Calculated properties

## low quartz (silicon dioxide), complex formed by F in an interstitial position and a F dopant on an O site (F_i–F_O), charge -1, spin 1/2, about C1 symmetry, nucleus: O with 2 Si at 1.60 to 1.63 Å, 1.63 Å from the atom with the most spin
r²SCAN on HSE06 geometries results
remark: this charge is never the stable one; in a test radical the isotropic part was over 25% off the all-electron value
isotropic ¹⁷O hyperfine constant A_iso: -45.0 MHz
oxygen-17 anisotropic hyperfine constant b, defined by A∥ = a + 2b: -4.39 MHz

## orthorhombic hafnia [Pca2_1], complex formed by the O vacancy and a C dopant on an O site (V_O–C_O), charge -1, spin 1/2, on the O site with 3 Hf at a mean 2.10 Å and the O site with 4 Hf at a mean 2.18 Å, about C1 symmetry, nucleus: O with 4 Hf at 2.13 to 2.27 Å, 2.15 Å from the atom with the most spin
r²SCAN on HSE06 geometries results
remark: this charge is never the stable one; the electron may be partly the host's own; in a test radical the isotropic part was over 25% off the all-electron value
isotropic ¹⁷O hyperfine constant A_iso: -18.2 MHz
oxygen-17 anisotropic hyperfine constant b, defined by A∥ = a + 2b: -2.32 MHz